Calculated properties

With r²SCAN with HSE06 band edges, we obtain for a Ba-on-In antisite (Ba(In)) in orthorhombic barium indate (site 4b at 0.25 0.56 0.03, in the growth that favours it most) (remark: further charges may be stable) a formation energy (charge 0, Fermi level at VBM) of 1.51 eV and a formation energy (charge -1, Fermi level at VBM) of 2.43 eV. With r²SCAN+rVV10 with HSE06 band edges, we obtain for C on O's site in Te2SO7 (Pmn21) (site 4b at 0.24 0.91 0.87, in the growth that favours it most) (remark: further charges may be stable) a formation energy (charge +4, Fermi level at VBM) of -2.98 eV, a formation energy (charge +3, Fermi level at VBM) of -1.05 eV and a formation energy (charge +2, Fermi level at VBM) of 0.20 eV. With r²SCAN with HSE06 band edges, we obtain for a F self-interstitial (F(i)) in monoclinic Ba2Mg3F10 (C2/m) (in the growth that favours it most) a formation energy (charge +1, Fermi level at VBM) of 0.70 eV. Calculations on a Ca-on-W antisite (Ca(W)) in scheelite-type calcium tungsten oxide (in the growth that favours it most) with r²SCAN with HSE06 band edges (remark: further charges may be stable) yield a formation energy (charge +2, Fermi level at VBM) of 2.35 eV, a formation energy (charge +1, Fermi level at VBM) of 3.46 eV, a formation energy (charge 0, Fermi level at VBM) of 5.18 eV, a formation energy (charge -1, Fermi level at VBM) of 7.24 eV, a formation energy (charge -2, Fermi level at VBM) of 9.79 eV and a formation energy (charge -3, Fermi level at VBM) of 12.57 eV. With r²SCAN with HSE06 band edges, we obtain for Mn incorporated on the Ti sublattice (Mn(Ti)) in orthorhombic barium tetratitanate (BaTi4O9) (Pmmn) (site 4e at 0.25 0.63 0.25, in the growth that favours it most) (remark: further charges may be stable) a formation energy (charge +1, Fermi level at VBM) of -0.59 eV and a formation energy (charge 0, Fermi level at VBM) of 0.32 eV. Calculations on W incorporated on the vanadium sublattice (W(V)) in monoclinic Sr2VN3 (C2/c) (in the growth that favours it most) with r²SCAN with HSE06 band edges (remark: further charges may be stable) yield a formation energy (charge 0, Fermi level at VBM) of 0.61 eV. Calculations on a Sc-on-Nb antisite (Sc(Nb)) in triclinic Sc11Nb3O24 (P1) (site 1a at 0.75 0.75 0.75, in the growth that favours it most) with r²SCAN with HSE06 band edges (remark: further charges may be stable) yield a formation energy (charge -2, Fermi level at VBM) of 4.50 eV. With r²SCAN with HSE06 band edges, we obtain for Sn incorporated on the Sb sublattice (Sn(Sb)) in triclinic WSb2O6 (P-1) (site 2i at 0.38 0.92 0.33, in the growth that favours it most) a formation energy (charge +1, Fermi level at VBM) of 0.38 eV.